First-principles data

crystal	space group	case	theory	net spin moment [μB/atom]
Cu2NiSiO4	P2/m	-0.8% uniaxial strain along [001]	HSE	0.25
LaRuCo2	C2/m, no. 12	-	HSE12	1.08